Simulation summary

According to HSE06-D3(BJ)//r2SCAN+rVV10, the reaction C4H11O3Si* + H* → Si(nBu)(OH)3 at a full inhibitor layer of butyltrihydroxysilane (bound by Si(nBu)(OH)3 + OH* → SiC4H11O3* + H2O; 4.2 per nm²) on a-HfO2 (6.7 OH/nm²) (surface cell area 1.19 nm²) (remark: r2SCAN+rVV10 missed its lab check on layers' densities and losses; one patch of a glass that a learned potential made; the reference surface relaxed to a lower form) has an energy barrier of 0.87 eV, a ΔEr (products adsorbed on the surface) of 0.31 eV, a ΔEr (gaseous product desorbed) of 2.44 eV and a product desorption energy of 2.14 eV. At the transition-state theory on optB88-vdW//r2SCAN+rVV10 level, the reaction RuO4 → RuO3* + O* at a full inhibitor layer of butyltrihydroxysilane (bound by Si(nBu)(OH)3 → SiC4H11O3* + ½ H2; 5.6 per nm²) on bare TiN(100) slab (lateral cell area 1.78 nm², under 10 Pa of gas) (remark: not checked against measurements; from a constrained structure, not a true saddle; with estimated vibrations) shows a log10 k_fwd (k_fwd in s⁻¹, adsorbed reactant) at 250 °C of -24.4.